Computed values

CCSD(T)//ωB97X-D3(BJ) run on the gas-phase dissociation BCl2(NSi2H6) → BCl2 + NSi2H6 (remark: not checked against measurements) finished: bond dissociation energy at 0 K = 5.88 eV
rev-vdW-DF2 run on bare Cu(111), ordered monolayer of the sulfonic acid C18H38O3S (R-SO3H → RSO3* + ½ H2, R = octadecyl), 5.21 molecules per nm², 2 per cell (remark: this kind of calculation missed its lab check) finished: monolayer thickness (from the uncoated surface's top atom to the molecules', not counting H) = 23.1 Å
HSE06 ΔSCF on r²SCAN+rVV10 geometries run on α-cristobalite SiO2(101) with 4.9 single silanols per nm², Al atom (in CH3AlCl; bonded to C and Cl, and to 2 O of the surface) of the adsorbed product of the step O-H* + AlMe2Cl → O-AlMeCl* + CH4, coverage 0.61 per nm² (remark: not checked against measurements; the product may have lower forms) finished: core-level Al 2p3/2 binding-energy shift (relative to Al bonded to 2 C and Cl in gaseous AlMe2Cl) = -0.43 eV
DLPNO-CCSD(T)/CBS//B3LYP-D4 plus ωB97M-V/SMD solvation with no outer waters run on aqueous conversion of [NbO(OH)3(H2O)2] and C4H6O6 into [Nb(C4H4O6)(OH)3(H2O)] with elimination of 2 H2O, ligand, in any protonation state: L-tartrate (remark: not checked against measurements, and ωB97M-V/SMD's mean absolute error on binding constants is 8.1 log units) finished: log10 of the equilibrium constant at 25 °C = 3.5
RPBE//rev-vdW-DF2 run on Pt(111) slab with a NH adsorbate layer, 1.29 nm² surface supercell (remark: the surface itself rearranges; at best metastable in rev-vdW-DF2; lies above a mixture of thinner and denser layers in rev-vdW-DF2) finished: mean formation energy per adsorbate (12.4 per nm², against NH3(g) and H2(g)) = 2.06 eV
r²SCAN+rVV10 run on Ir_2 cluster on monolayer WSe2, putative global minimum, unreacted with the surface (remark: this method missed its lab check; rests on an intact structure that is metastable against reacting with the surface; its magnetic state differs between methods) finished: binding energy per atom against isolated adatoms (positive if bound) = 0.66 eV, energy to detach one atom as an isolated adatom = 1.31 eV, energy per atom relative to the bulk metal = 4.38 eV, binding energy per atom against free atoms (positive if bound) = 3.19 eV
ωB97M-V without VV10//ωB97X-D3(BJ) run on gaseous BeMe2, name: dimethylberyllium (remark: not checked against measurements) finished: mean static electronic polarizability = 6.33 Å³
RPBE//rev-vdW-DF2 run on RhI2* → RhI* + I* on Al/Rh-terminated RhAl(110) finished: activation barrier from the adsorbed reactant = 0.53 eV